Simulation summary

Σ37 (610)[001] symmetric tilt grain boundary in fcc Au / LAK + Landauer transport (remark: the same calculation in r2SCAN missed its lab check; a lower structure may exist) / AR 0.169 fΩ m² / mean electron reflection probability 12.9 % / Landauer conductance per unit cross-sectional area 0.7638 ×10¹⁵ S/m²